Computed values

compound & space group & functional & result \\
\hline
SrNdH5 & #109 & r²SCAN shifted to the HSE06 gap & static index of refraction (electronic only) 2.27; electronic dielectric constant 5.16; index of refraction n for 589 nm light 2.44; long-wavelength birefringence 0.002; birefringence Δn at 589 nm 0.033; threshold energy for direct absorption of 1 per micrometer 3.23 eV \\
HfZr6Nb & #38 & r²SCAN & 5d-projected electron count per Hf site in the occupied bands 2.9; occupied Hf 5d band center relative to the Fermi level -1.44 eV; 4d-projected electron count per Zr site in the occupied bands 3.1; occupied Zr 4d band center relative to the Fermi level -1.48 eV; 4d-projected electron count per Nb site in the occupied bands 4.4; occupied Nb 4d band center relative to the Fermi level -1.41 eV \\